With PET-OMAD-S (machine-learned potential), we obtain for Ta2AlB6 [R-3m] a bulk modulus of 239 GPa.
Experimentally, SrSe (Fm-3m) has a bulk modulus of 46.7 GPa (298 K, isothermal). Calculations on rock-salt SrSe [Fm$\bar{3}$m] with PBEsol yield a bulk modulus of 45 GPa.
Calculations on TaHfC$_2$ [R$\bar{3}$m] with PBEsol yield a bulk modulus of 301 GPa.
With MACE-MPA-0 (machine-learned potential), we obtain for SrCd [Pm$\bar{3}$m] a bulk modulus of 24 GPa.
With PBE, we obtain for TiSiC2 [P-4m2] a bulk modulus of 184 GPa.
With PET-OMAD-S (machine-learned potential), we obtain for MgHgSeTe [R3m] a bulk modulus of 41 GPa.
Calculations on TiAg$_2$Al [P4mm] with r2SCAN yield a bulk modulus of 114 GPa.
Experimentally, unstrained BaS (6-coordinated) has a bulk modulus of 55.1 GPa. Calculations on BaS [Fm$\bar{3}$m] (in the SrS lattice) with PBE yield a bulk modulus of 86 GPa.
Calculations on NaZnGe [P4/nmm] with PET-OMat-S (machine-learned potential) yield a bulk modulus of 34 GPa.
With PET-OMat-S (machine-learned potential), we obtain for TiTaIr$_2$ [P4/mmm] a bulk modulus of 241 GPa.
With PBEsol, we obtain for CdAl$_2$O$_4$ [Fd$\bar{3}$m] (in the ZnAl$_2$O$_4$ lattice) a bulk modulus of 289 GPa.
With PBEsol, we obtain for antifluorite Na$_2$Se a bulk modulus of 25 GPa.